Compound	Symmetry	System	Theory	Result	experiment
TlSiTe3	C2/m	-	r²SCAN+D3(BJ)	theoretical density 6.317 g cm⁻³; average nearest-neighbour interatomic distance 2.587 Å; a-axis lattice constant 7.175 Å; lattice parameter b 12.40 Å; lattice parameter c 7.662 Å; conventional unit cell angle β 108.4 degrees	-
Ta8In	I4/mmm	-	DFT-r2SCAN	theoretical density 15.65 g cm⁻³; average nearest-neighbour interatomic distance 2.837 Å; a-axis lattice constant 9.861 Å; lattice parameter c 3.410 Å; ⟨dNN⟩ (In site, 14-fold coordination) 3.107 Å	-
Au3PS4	I-42m	-	DFT-r2SCAN	theoretical density 7.427 g cm⁻³; average nearest-neighbour interatomic distance 2.241 Å; a-axis lattice constant 5.571 Å; lattice parameter c 10.81 Å; ⟨dNN⟩ (Au site, 4-fold coordination) 2.508 Å	-
elemental selenium	C2/m	-	r²SCAN+D3(BJ)	theoretical density 5.851 g cm⁻³; average nearest-neighbour interatomic distance 2.637 Å; a-axis lattice constant 6.848 Å; lattice parameter b 3.785 Å; lattice parameter c 5.191 Å; conventional unit cell angle β 92.19 degrees	Se (granular): density = 4.8 g/cm³
IrBr2I2	Cmmm	-	r²SCAN+D3(BJ)	theoretical density 6.999 g cm⁻³; average nearest-neighbour interatomic distance 2.554 Å; a-axis lattice constant 8.242 Å; lattice parameter b 8.828 Å; lattice parameter c 3.951 Å; ⟨dNN⟩ (Ir site, 6-fold coordination) 2.603 Å	-
CuCdZn2O4	P3m1	-	DFT-r2SCAN	theoretical density 6.020 g cm⁻³; average nearest-neighbour interatomic distance 1.987 Å; a-axis lattice constant 3.266 Å; lattice parameter c 11.07 Å; ⟨dNN⟩ (Cu site, 4-fold coordination) 1.984 Å	-
Pt2PdFe9	P4/mmm	-	DFT-PBEsol	theoretical density 11.18 g cm⁻³; average nearest-neighbour interatomic distance 2.592 Å; a-axis lattice constant 3.672 Å; lattice parameter c 11.01 Å; ⟨dNN⟩ (Pt site, 8-fold coordination) 2.597 Å	-
Pb3SnSeSTe2	Pm	ordered, space group Pm, 20% unlike pairs	DFT-HSE06	theoretical density 7.463 g cm⁻³; average nearest-neighbour interatomic distance 2.967 Å; a-axis lattice constant 7.655 Å; lattice parameter b 4.416 Å; lattice parameter c 14.75 Å; conventional unit cell angle β 99.06 degrees	-
BaRhSO6	P312	-	DFT-r2SCAN	theoretical density 5.082 g cm⁻³; average nearest-neighbour interatomic distance 1.820 Å; a-axis lattice constant 4.936 Å; lattice parameter c 5.703 Å; ⟨dNN⟩ (S site, 6-fold coordination) 1.677 Å	-
WPd2Se6	C2/m	-	r²SCAN+rVV10	theoretical density 7.689 g cm⁻³; average nearest-neighbour interatomic distance 2.511 Å; a-axis lattice constant 12.87 Å; lattice parameter b 3.565 Å; lattice parameter c 8.306 Å; conventional unit cell angle β 99.36 degrees	-
Cu3CaTe4	P-43m	-	DFT-r2SCAN	theoretical density 5.873 g cm⁻³; average nearest-neighbour interatomic distance 2.722 Å; a-axis lattice constant 5.940 Å; ⟨dNN⟩ (Ca site, 10-fold coordination) 2.940 Å	-
InGa2B3As6	P3m1	-	DFT-r2SCAN	theoretical density 5.402 g cm⁻³; average nearest-neighbour interatomic distance 2.233 Å; a-axis lattice constant 3.716 Å; lattice parameter c 18.92 Å; ⟨dNN⟩ (B site, 4-fold coordination) 2.207 Å	-
AuGaS2	P4_2/m	-	DFT-HSE06	theoretical density 4.346 g cm⁻³	-
Ta2VN3	P-6	-	DFT-r2SCAN	theoretical density 11.75 g cm⁻³; average nearest-neighbour interatomic distance 2.053 Å; a-axis lattice constant 5.114 Å; lattice parameter c 2.839 Å; ⟨dNN⟩ (V site, 6-fold coordination) 2.097 Å	-
Pb3Mg3S2Se4	P-3m1	-	DFT-r2SCAN	theoretical density 6.207 g cm⁻³; average nearest-neighbour interatomic distance 2.848 Å; a-axis lattice constant 4.048 Å; lattice parameter c 20.26 Å; ⟨dNN⟩ (Mg site, 6-fold coordination) 2.788 Å	-
UPtCu4	F-43m	-	DFT-r2SCAN	theoretical density 13.49 g cm⁻³; average nearest-neighbour interatomic distance 2.598 Å; a-axis lattice constant 6.968 Å; ⟨dNN⟩ (Pt site, 16-fold coordination) 2.920 Å	-
Pb2Hg4SSe5	P3m1	-	DFT-HSE06	theoretical density 7.142 g cm⁻³; average nearest-neighbour interatomic distance 2.711 Å; a-axis lattice constant 4.358 Å; lattice parameter c 23.23 Å; ⟨dNN⟩ (Hg site, 4-fold coordination) 2.668 Å	-
Ba2AgPd3Al4	P-4m2	-	DFT-r2SCAN	theoretical density 6.114 g cm⁻³; average nearest-neighbour interatomic distance 2.775 Å; a-axis lattice constant 4.529 Å; lattice parameter c 10.72 Å; ⟨dNN⟩ (Ba site, 18-fold coordination) 3.554 Å	-
CrZr2NbN4	I-4m2	AFM stacking of FM (101) layers	DFT-PBEsol	theoretical density 7.366 g cm⁻³; average nearest-neighbour interatomic distance 2.151 Å	-
TaVO4	Pmc2_1	-	DFT-PBEsol	theoretical density 6.849 g cm⁻³; average nearest-neighbour interatomic distance 1.948 Å; a-axis lattice constant 3.016 Å; lattice parameter b 4.898 Å; lattice parameter c 9.713 Å; ⟨dNN⟩ (Ta site, 6-fold coordination) 1.992 Å	-
PtTiMoS6	P3m1	-	r²SCAN+rVV10	theoretical density 5.201 g cm⁻³; average nearest-neighbour interatomic distance 2.410 Å; a-axis lattice constant 3.407 Å; lattice parameter c 16.88 Å; ⟨dNN⟩ (Ti site, 6-fold coordination) 2.420 Å	-
ZrWGe	I4/mmm	-	DFT-r2SCAN	theoretical density 10.79 g cm⁻³; average nearest-neighbour interatomic distance 2.740 Å; a-axis lattice constant 3.864 Å; lattice parameter c 14.33 Å; ⟨dNN⟩ (W site, 8-fold coordination) 2.727 Å	-
BeHg5S4Te2	P3m1	-	DFT-r2SCAN	theoretical density 7.151 g cm⁻³; average nearest-neighbour interatomic distance 2.510 Å; a-axis lattice constant 4.220 Å; ⟨dNN⟩ (Hg site, 4-fold coordination) 2.636 Å	-
Mo4Cr3WMn4Si4	P-43m	-	DFT-PBEsol	theoretical density 8.864 g cm⁻³; average nearest-neighbour interatomic distance 2.495 Å; a-axis lattice constant 5.826 Å; ⟨dNN⟩ (Si site, 14-fold coordination) 2.690 Å	-
MnRh2SO8	P2/m	-	DFT-r2SCAN	theoretical density 6.186 g cm⁻³; average nearest-neighbour interatomic distance 1.778 Å; a-axis lattice constant 4.317 Å; lattice parameter b 5.819 Å; lattice parameter c 4.497 Å; conventional unit cell angle β 90.82 degrees	-
Mn3Cd11	C2/m	-	DFT-PBEsol	theoretical density 8.805 g cm⁻³; average nearest-neighbour interatomic distance 2.925 Å; a-axis lattice constant 9.308 Å; lattice parameter b 4.287 Å; lattice parameter c 13.43 Å; conventional unit cell angle β 99.36 degrees	-
vanadium digermanide	Pnma	-	DFT-r2SCAN	theoretical density 7.155 g cm⁻³; average nearest-neighbour interatomic distance 2.557 Å; a-axis lattice constant 6.267 Å; lattice parameter b 3.413 Å; lattice parameter c 8.516 Å; ⟨dNN⟩ (V site, 9-fold coordination) 2.640 Å	-
TiRhCoZn	F-43m	-	DFT-r2SCAN	theoretical density 8.845 g cm⁻³; average nearest-neighbour interatomic distance 2.560 Å; a-axis lattice constant 5.912 Å; ⟨dNN⟩ (Zn site, 8-fold coordination) 2.560 Å	-
nickel diselenide	P6_3mc	-	r²SCAN+D3(BJ)	theoretical density 6.483 g cm⁻³; average nearest-neighbour interatomic distance 2.374 Å; a-axis lattice constant 3.517 Å; lattice parameter c 10.36 Å; ⟨dNN⟩ (Se site, 3-fold coordination) 2.374 Å	NiSe2 (Pa-3): density = 6.7948 g/cm³ (300 K)
W5TiN6	P3m1	-	DFT-r2SCAN	theoretical density 12.39 g cm⁻³; average nearest-neighbour interatomic distance 1.963 Å; a-axis lattice constant 2.956 Å; lattice parameter c 18.61 Å; ⟨dNN⟩ (Ti site, 4-fold coordination) 1.910 Å	-
In2AlGaP2As2	P1	-	DFT-HSE06	theoretical density 4.616 g cm⁻³; average nearest-neighbour interatomic distance 2.449 Å; a-axis lattice constant 8.165 Å; lattice parameter b 8.178 Å; lattice parameter c 8.181 Å	-
Rb2K2Pb2SnSi	Amm2	-	DFT-r2SCAN	theoretical density 4.036 g cm⁻³; average nearest-neighbour interatomic distance 3.166 Å; a-axis lattice constant 7.456 Å; lattice parameter b 11.04 Å; lattice parameter c 8.100 Å; ⟨dNN⟩ (Pb site, 2-fold coordination) 2.831 Å	-